DFT results

| Crystal | Functional | Remark | Gate insulator density ρ_ins [g cm⁻³] | Electronic dielectric constant of the gate insulator |
|---|---|---|---|---|
| GaN–a-Zr₀.₇Sc₀.₃O₁.₁₃N₀.₄₈ interface | DFT-r2SCAN | a learned potential made the glass | 4.963 | 5.493 |